DFT results

Task: estimate the DFT-HSE06 result for AlV₃O₆F₂ (Pmmn).
Answer: phonon mean-free-path at a normalised accumulated thermal conductivity of 0.5 at 300 K (Peierls–Boltzmann equation, HSE06) 43.2 nm and four-phonon scattering fraction for heat-carrying phonons at 300 K (BTE, HSE06) 3.8 %